Computed values

crystal	space group	method	E_f [eV/atom]
MnPd4Pt	P2/m, no. 10	r2SCAN	-0.27
ScRuCu4	F-43m, no. 216	r2SCAN	-0.10
Sc4MgIn3	Pmma, no. 51	r2SCAN	-0.45
Co3Pd5	P4/mmm	r2SCAN	0.00
Cr3Rh3S8	P-1, no. 2	r2SCAN	-0.78
Zr6SnBi2	P-62m	r2SCAN	-0.46
Tl2Pb3I8	C2/m	r2SCAN+rVV10	-0.69
CaLaMnMoO6	Pc, no. 7	r2SCAN+U	-2.81
Hf2FeCoIr2Ga2	P-4m2	r2SCAN	-0.62
Y2CuZn3Ga4	P-4m2	r2SCAN	-0.49
Fr2PuO5	P4/mmm, no. 123	r2SCAN+rVV10	-2.08
K3Tl2S4	C2/c, no. 15	r2SCAN+rVV10	-0.85